Computed values

Compound, Space group, System, Theory, Remark, Result
CuC2N3, Cmcm, -, PET-MAD-S 1.6+D3(BJ) (machine-learned potential), -, modulus of rigidity (Hill average) 6.29 GPa; Hill Young's modulus E_H 16.72 GPa; Poisson's ratio (Voigt–Reuss–Hill average) 0.329
Sc6CuTeSe, P-62m, -, PET-OMat-S (machine-learned potential), -, modulus of rigidity (Hill average) 37.04 GPa; Hill Young's modulus E_H 95.07 GPa; highest phonon frequency at q = 0 for the cell used in the calculation 260.2 1/cm; total-energy difference E − E(ordered P-6) 0.994 meV/atom; Poisson's ratio (Voigt–Reuss–Hill average) 0.283; longitudinal wave velocity of the polycrystalline aggregate 5.091 km/s
Au2Ag6Bi, Immm, -, r2SCAN, -, modulus of rigidity (Hill average) 22.23 GPa; Hill Young's modulus E_H 61.91 GPa; Poisson's ratio (Voigt–Reuss–Hill average) 0.392; longitudinal wave velocity of the polycrystalline aggregate 3.198 km/s; transverse elastic wave velocity in the polycrystal 1.346 km/s; elastic-constant Debye temperature T_D 170.5 K
RbAsBr4, C2, -, SevenNet-l3i5 (machine-learned potential), -, modulus of rigidity (Hill average) 1.93 GPa; Hill Young's modulus E_H 5.16 GPa; Poisson's ratio (Voigt–Reuss–Hill average) 0.334; longitudinal wave velocity of the polycrystalline aggregate 1.566 km/s; transverse elastic wave velocity in the polycrystal 0.781 km/s; elastic-constant Debye temperature T_D 75.12 K
ScSeCl, Pmmn, lattice fixed to that of ScSCl, optPBE-vdW, -, modulus of rigidity (Hill average) 21.80 GPa; Hill Young's modulus E_H 55.96 GPa; Poisson's ratio (Voigt–Reuss–Hill average) 0.284
Ca3Ag2Sn, P4/mmm, -, PBEsol, doubtful, modulus of rigidity (Hill average) 23.85 GPa; elastic stiffness constant C11 66.58 GPa; elastic stiffness constant C12 30.87 GPa; elastic stiffness constant C33 62.08 GPa; Poisson's ratio (Voigt–Reuss–Hill average) 0.273; longitudinal wave velocity of the polycrystalline aggregate 3.904 km/s
C44H34N2S6, P-1, -, rVV10, -, modulus of rigidity (Hill average) 4.19 GPa; Hill Young's modulus E_H 11.15 GPa; Poisson's ratio (Voigt–Reuss–Hill average) 0.329
Ru7Co3, P-6m2, -, PET-OMat-S (machine-learned potential), -, modulus of rigidity (Hill average) 148.9 GPa; Hill Young's modulus E_H 371.9 GPa; elastic stiffness constant C11 456.4 GPa; elastic stiffness constant C12 140.3 GPa; elastic stiffness constant C13 135.7 GPa; elastic stiffness constant C33 483.8 GPa
Ca2Si3O8, C2/m, -, MACE-MPA-0 (machine-learned potential), -, modulus of rigidity (Hill average) 69.79 GPa; Hill Young's modulus E_H 183.2 GPa; Poisson's ratio (Voigt–Reuss–Hill average) 0.312; longitudinal wave velocity of the polycrystalline aggregate 8.564 km/s; transverse elastic wave velocity in the polycrystal 4.474 km/s; elastic-constant Debye temperature T_D 676.0 K
Cr3Ru, Cmcm, -, PET-OMat-S (machine-learned potential), -, modulus of rigidity (Hill average) 92.45 GPa; Hill Young's modulus E_H 243.7 GPa; Poisson's ratio (Voigt–Reuss–Hill average) 0.318; longitudinal wave velocity of the polycrystalline aggregate 6.308 km/s; transverse elastic wave velocity in the polycrystal 3.259 km/s; elastic-constant Debye temperature T_D 471.1 K
Ti2NbMo5, P4/mmm, -, PET-OMAD-S (machine-learned potential), -, modulus of rigidity (Hill average) 45.97 GPa; Hill Young's modulus E_H 127.9 GPa; highest phonon frequency at q = 0 for the cell used in the calculation 289.1 1/cm; total-energy difference E − E(ordered I4/mmm) 0.895 meV/atom; Poisson's ratio (Voigt–Reuss–Hill average) 0.391; longitudinal wave velocity of the polycrystalline aggregate 5.359 km/s
PtCoAl, P6_3/mmc, -, HSE06, doubtful, modulus of rigidity (Hill average) 77.97 GPa; Hill Young's modulus E_H 201.9 GPa; Poisson's ratio (Voigt–Reuss–Hill average) 0.295; longitudinal wave velocity of the polycrystalline aggregate 4.827 km/s; transverse elastic wave velocity in the polycrystal 2.603 km/s; elastic-constant Debye temperature T_D 363.2 K